DFT results

Q: What does DFT (PBEsol) give for SrCa3Mg6Ga2 (R3m, No. 160)?
A: The volume is 25.8 Å³/atom.

Task: estimate the r2SCAN+rVV10 result for YFeB2O6 (R-3, No. 148) (remark: not the ground state).
Answer: volume 10.3 Å³/atom